DFT (r2SCAN) predicts that low-density a-InGaZnO4 (5.53 g/cm³) with interstitial H (mean over O sites bonded to 1 In + 1 Ga + 2 Zn) (remark: a learned potential made the glass; not checked against measurements) has an energy relative to the average O site (charge +1) of 0.05 eV.